DFT results

[GGA-PBEsol] Co2Pt7 [Fmmm]: longitudinal wave speed c_L in a polycrystal = 4.645 km s⁻¹, polycrystalline shear wave velocity = 2.375 km s⁻¹, θ_D from elastic constants = 327.3 K
[HSE06+D3] Bi2SSe2 [R3m], 2D sheet, 1L: calculated minimum direct energy gap = 1.970 eV, directionally averaged hole effective mass (harmonic mean) = 1.511 m_e